Computed values

Formula & System & Method & Remark & Result \\
\hline
bond-breaking step that turns adsorbed CoH(PF$_3$)$_2$ into adsorbed Co(PF$_3$)$_2$ plus hydrogen adatom on Co/Si-terminated CoSi(100) & - & optB88-vdW//rev-vdW-DF2 & the same calculation in rev-vdW-DF2 missed its lab check & activation barrier relative to the adsorbed reactant 0.43 eV \\
the reaction Mo(OH)Cl4* → MoOCl4* + H* on Si-terminated hexagonal MoSi2(10-11) & - & RPBE//rev-vdW-DF2 & the surface itself rearranges & activation barrier relative to the adsorbed reactant 0.88 eV \\
dissociation of adsorbed CH$_3$N(CH$_3$)CH$_2$C(CH$_3$)(O)O into adsorbed CH$_3$N(CH$_3$)CHC(CH$_3$)(O)O and H on Cu(111) & - & RPBE//rev-vdW-DF2 & - & activation barrier relative to the adsorbed reactant 0.71 eV \\
dissociation of adsorbed CHCCC into adsorbed CCCC and H on Ru(10-15) & - & rev-vdW-DF2 & this method missed its lab check & activation barrier relative to the adsorbed reactant 0.62 eV \\
reaction Rh(acac)(cod)* → Rh(cyclo[CH2CH2CHCHCH2CHCHCH])(acac)* + H* on Rh(111) precovered with 2.5 CH3 per nm² & 1.57 nm² cell, acac: acetylacetonate, cod: 1,5-cyclooctadiene & optB88-vdW//rev-vdW-DF2 & the same calculation in rev-vdW-DF2 missed its lab check on clean surfaces' barriers; the layer rearranges into a higher form than its reference, and a lower one may exist; the search may have missed a lower arrangement of the layer & activation barrier relative to the adsorbed reactant 1.05 eV \\
dissociation of adsorbed CH$_3$CH$_2$CH$_2$C into adsorbed CH$_2$CH$_2$CH$_2$C and H on Ir(111) & - & r2SCAN+rVV10//rev-vdW-DF2 & the same calculation in rev-vdW-DF2 missed its lab check & activation barrier relative to the adsorbed reactant 0.61 eV \\
scission of chemisorbed SiHI into adsorbed SiI and adsorbed H on CsCl-type RuSi(110) with Ru/Si termination & - & r2SCAN+rVV10//rev-vdW-DF2 & the same calculation in rev-vdW-DF2 missed its lab check & activation barrier relative to the adsorbed reactant 0.34 eV \\
dissociation of adsorbed CH$_2$NH into CH$_2$N* and H* on Al-terminated θ-CuAl$_2$(001) & - & optB88-vdW//rev-vdW-DF2 & the same calculation in rev-vdW-DF2 missed its lab check & activation barrier relative to the adsorbed reactant 1.36 eV; E$_a$,app (from the gas-phase reactant) -1.23 eV \\
Mo(NH)(CO)$_3$* dissociation to MoN(CO)$_3$* and H* on the Mo/N termination of β-Mo$_2$N(001) & - & optB88-vdW//rev-vdW-DF2 & the same calculation in rev-vdW-DF2 missed its lab check & activation barrier relative to the adsorbed reactant 1.49 eV \\
AlH* → Al* + H* step on the (110) surface of NiAl with mixed Al/Ni termination & - & r2SCAN+rVV10//rev-vdW-DF2 & the same calculation in rev-vdW-DF2 missed its lab check & activation barrier relative to the adsorbed reactant 0.68 eV \\
cleavage of bromine from surface-bound AlBrCl, with AlCl and Br both staying adsorbed, on Al$_3$Ti(110) terminated by aluminum & - & RPBE//rev-vdW-DF2 & - & activation barrier relative to the adsorbed reactant 0.26 eV \\
reaction Ti(N(CH3)2)(Cp)* → Ti(Cp)* + N(CH3)2* on Al-terminated γ-TiAl(110) & - & RPBE//rev-vdW-DF2 & may include the slab's own magnetism & activation barrier relative to the adsorbed reactant 0.92 eV \\
scission of surface-bound WO(CH$_3$)F$_3$ into surface-bound WOF$_3$ and CH$_3$ on W(110) & - & rev-vdW-DF2 & this method missed its lab check & activation barrier relative to the adsorbed reactant 0.55 eV \\
SiBr$_2$CH$_3$* dissociation to CH$_3$* and SiBr$_2$* on the silicon-terminated (021) surface of C49-phase TiSi$_2$ (a < c < b setting) & - & rev-vdW-DF2 & this method missed its lab check; a lower path, on which other bonds change too, may exist & activation barrier relative to the adsorbed reactant 1.54 eV \\
dissociation of adsorbed CH$_3$N into adsorbed CH$_3$ and N on Mo(111) & - & rev-vdW-DF2 & this method missed its lab check & activation barrier relative to the adsorbed reactant 1.03 eV \\
detachment of the CCHCHCHCH ring from Ni(cyclo[CCHCHCHCH])(NO)* on Ni(111), with the ring and Ni(NO) both remaining adsorbed & - & r2SCAN+rVV10//rev-vdW-DF2 & the same calculation in rev-vdW-DF2 missed its lab check; a ligand is bound by another atom than usual; close to its periodic image, so may depend on the cell's size & activation barrier relative to the adsorbed reactant 1.16 eV \\
dissociation of adsorbed CH$_3$CHCH$_2$ into adsorbed CH$_2$CHCH$_2$ and H on Co(0001) & - & RPBE//rev-vdW-DF2 & - & activation barrier relative to the adsorbed reactant 0.72 eV; E$_a$,app (from the gas-phase reactant) 0.64 eV \\
C$_2$H$_6$* -> C$_2$H$_5$* + H* on δ-Ni$_2$Si(100) with Ni termination, in the b < a < c setting & - & optB88-vdW//rev-vdW-DF2 & the same calculation in rev-vdW-DF2 missed its lab check & activation barrier relative to the adsorbed reactant 0.88 eV; E$_a$,app (from the gas-phase reactant) 0.47 eV \\
reaction Rh(CH3C(O)CC(CH3)O)(acac)2* → Rh(acac)2* + CH3C(O)CC(CH3)O* on Al/Rh-terminated RhAl(110) & acac: acetylacetonate & r2SCAN+rVV10//rev-vdW-DF2 & the same calculation in rev-vdW-DF2 missed its lab check; the surface itself rearranges; close to its periodic image, so may depend on the cell's size; the barrier may be too low, as DFT didn't follow the whole path; the barrier may be far too high, as the path may not begin at the reactant's lowest pose; the saddle is mainly another motion than the bond's breaking & activation barrier relative to the adsorbed reactant 1.18 eV \\
the reaction SiHOCH(CH2N(CH3)2)(CH3)* → SiOCH(CH2N(CH3)2)(CH3)* + H* on Ni/Si-terminated NiSi(111) & - & rev-vdW-DF2 & this method missed its lab check; the surface itself rearranges; the saddle has no imaginary mode on a rigid slab & activation barrier relative to the adsorbed reactant 0.23 eV \\
the reaction AlH(CH3)Cl* → AlH(CH3)* + Cl* on Al-terminated Al3Ta(110) & - & r2SCAN+rVV10//rev-vdW-DF2 & the same calculation in rev-vdW-DF2 missed its lab check; the top lies below the separated reactants or products & activation barrier relative to the adsorbed reactant 0.44 eV; E$_a$,app (from the gas-phase reactant) -1.77 eV \\
bond-breaking step that turns adsorbed CH$_3$CC into adsorbed CH$_2$CC plus hydrogen adatom on Al/Co-terminated CoAl(110) & - & RPBE//rev-vdW-DF2 & - & activation barrier relative to the adsorbed reactant 1.15 eV \\
cyclo[CH(SiH$_2$)CHCHCHCH]* → cyclo[CH(SiH)CHCHCHCH]* + H* on Si-terminated IrSi(011) (b < a < c) & - & optB88-vdW//rev-vdW-DF2 & the same calculation in rev-vdW-DF2 missed its lab check & activation barrier relative to the adsorbed reactant 0.21 eV \\
reaction Al(C2H5)(Cp)* → Al(Cp)* + C2H5* on Al/Sc-terminated Al3Sc(111) & - & r2SCAN+rVV10//rev-vdW-DF2 & the same calculation in rev-vdW-DF2 missed its lab check & activation barrier relative to the adsorbed reactant 0.56 eV \\
elementary step CH$_3$NH$_2$* → CH$_3$NH* + H* on the Si-terminated (011) surface of PtSi (axes b < a < c) & - & RPBE//rev-vdW-DF2 & - & activation barrier relative to the adsorbed reactant 0.92 eV; E$_a$,app (from the gas-phase reactant) 0.02 eV \\
the reaction HI* → H* + I* on Al/Ir-terminated IrAl(110) & - & optB88-vdW//rev-vdW-DF2 & the same calculation in rev-vdW-DF2 missed its lab check; the saddle is mainly another motion than the bond's breaking & activation barrier relative to the adsorbed reactant 0.01 eV; E$_a$,app (from the gas-phase reactant) -0.57 eV \\
decomposition of surface-bound SiF to F* and Si* on Si-terminated TaSi$_2$ (10-12) & - & rev-vdW-DF2 & this method missed its lab check; the surface itself rearranges; the barrier may be too low, as DFT didn't follow the whole path; a much lower path may exist & activation barrier relative to the adsorbed reactant 1.20 eV \\
Me-amd* + SiH* formation from SiHN(C(CH$_3$)(NCH$_3$))(CH$_3$)* on (111)-oriented, Si-terminated CoSi$_2$ & Me-amd: N,N'-dimethylacetamidinate & r2SCAN+rVV10//rev-vdW-DF2 & the same calculation in rev-vdW-DF2 missed its lab check & activation barrier relative to the adsorbed reactant 1.08 eV \\
the reaction CH3N(CH2)CH3* → CH3N(CH2)CH2* + H* on Pt(111) & - & optB88-vdW//rev-vdW-DF2 & the same calculation in rev-vdW-DF2 missed its lab check & activation barrier relative to the adsorbed reactant 0.70 eV \\
CH$_3$OH(a) → CH$_3$(a) + OH(a) at the Si-terminated Mo$_3$Si(110) surface & - & r2SCAN+rVV10//rev-vdW-DF2 & the same calculation in rev-vdW-DF2 missed its lab check & activation barrier relative to the adsorbed reactant 1.55 eV; E$_a$,app (from the gas-phase reactant) 0.71 eV \\
Nb(CO)$_3$(a) → Nb(CO)$_2$(a) + CO(a) at the Si-terminated NbSi$_2$(10-12) surface & - & RPBE//rev-vdW-DF2 & - & activation barrier relative to the adsorbed reactant 0.34 eV \\
reaction Ru(C6H6)(chd)* → Ru(chd)* + C6H6* on Al-terminated RuAl(100) & chd: 1,3-cyclohexadiene & optB88-vdW//rev-vdW-DF2 & the same calculation in rev-vdW-DF2 missed its lab check; only an estimate, as no saddle converged & activation barrier relative to the adsorbed reactant 1.50 eV; E$_a$,app (from the gas-phase reactant) 0.75 eV \\